Simulation summary

## InSbCl3I3 (P3), on the lattice of BiSbCl3I3
PBE+D3(BJ) results
remark: doubtful
hole effective mass mh* harmonically averaged over directions: 2.887 m0

## orthorhombic Cs2Au2Br5Cl (Fmm2)
PBE+D3(BJ) results
hole effective mass mh* harmonically averaged over directions: 0.268 m0

## α-NaOH (Cmcm), +1.8% shear strain between [100] and [010]
DFT-PBE results
remark: doubtful
hole effective mass mh* harmonically averaged over directions: 1.442 m0

## cubic KNaZn2F6 (Fm-3m), +3% strain applied along the [001] axis
DFT (LDA) results
remark: doubtful
hole effective mass mh* harmonically averaged over directions: 1.127 m0

## monoclinic SnMgSiGeN4 (Cm), under biaxial strain of +2% in the (001) plane, other dimensions fixed
DFT-PBEsol results
remark: doubtful
hole effective mass mh* harmonically averaged over directions: 0.640 m0

## monoclinic Sn2Ge3SiN8 (Cm), -1.2% strain applied along the [001] axis
DFT-PBEsol results
remark: doubtful
hole effective mass mh* harmonically averaged over directions: 0.834 m0

## InGaS2, free-standing 2D crystal
GLLB-SC results
hole effective mass mh* harmonically averaged over directions: 3.755 m0

## Mo2SSe3 (P3m1), +3.6% uniaxial strain along [0001], other dimensions held
DFT (LDA) results
hole effective mass mh* harmonically averaged over directions: 1.402 m0

## Al8P3As5 (P2)
DFT-PBEsol results
hole effective mass mh* harmonically averaged over directions: 0.276 m0

## KLaTiO4 (P4/nmm), +0.8% biaxial strain in the (001) plane
DFT-PBEsol results
remark: doubtful
hole effective mass mh* harmonically averaged over directions: 4.455 m0

## orthorhombic ZrTi3O8 (C222), under biaxial strain of +2.4% in the (100) plane, other dimensions fixed
DFT-PBEsol results
remark: doubtful
hole effective mass mh* harmonically averaged over directions: 2.898 m0

## rutile tin(IV) oxide, biaxially strained by +1% in the (001) plane
LAK results
hole effective mass mh* harmonically averaged over directions: 1.521 m0

## rhombohedral strontium titanium oxide (R3m)
WC results
remark: doubtful
hole effective mass mh* harmonically averaged over directions: 1.200 m0

## Hf3ZrS5Se3 (Cm), +0.5% biaxial strain in the (100) plane
r²SCAN+D3(BJ) results
hole effective mass mh* harmonically averaged over directions: 0.309 m0
strain energy: 0.571 meV per atom
mean biaxial stress (tension positive): 0.783 GPa

## monoclinic Zr3Ge3N8 (C2)
DFT (LDA) results
hole effective mass mh* harmonically averaged over directions: 1.007 m0

## orthorhombic WMo3S8 (Pmm2), under biaxial strain of +2% in the (010) plane, other dimensions fixed
PBE+D3(BJ) results
hole effective mass mh* harmonically averaged over directions: 0.632 m0
strain energy: 11.98 meV per atom
mean biaxial stress (tension positive): 5.471 GPa

## hexagonal boron nitride (P6_3/mmc)
non-SCC DFTB+LJ (tight binding) results
remark: doubtful
hole effective mass mh* harmonically averaged over directions: 0.967 m0

## AlScO3 (P3m1)
DFT-PBE results
remark: doubtful
hole effective mass mh* harmonically averaged over directions: 1.460 m0

## rhombohedral Li7TaO6 (R3), biaxially strained by +0.5% in the (0001) plane
DFT-PBE results
hole effective mass mh* harmonically averaged over directions: 1.165 m0
strain energy: 0.256 meV per atom
mean biaxial stress (tension positive): 0.849 GPa

## tetragonal Mg2CdZnS4 (P4mm)
PBE+D2 results
hole effective mass mh* harmonically averaged over directions: 0.435 m0

## Sc2YLuO6 (P3m1)
DFT-PBEsol results
hole effective mass mh* harmonically averaged over directions: 0.836 m0

## CsH2PO3Te (Cm)
DFT (LDA) results
remark: doubtful
hole effective mass mh* harmonically averaged over directions: 1.723 m0

## rhombohedral Cu2TaNbO6 (R-3)
DFT-PBEsol results
hole effective mass mh* harmonically averaged over directions: 2.678 m0

## In3GaAl2P6 (P3m1)
DFT (LDA) results
hole effective mass mh* harmonically averaged over directions: 0.238 m0
arithmetic mean of the Voigt and Reuss shear moduli: 40.73 GPa
aggregate Young's modulus Y (VRH): 104.2 GPa
C11: 138.7 GPa
C12: 50.25 GPa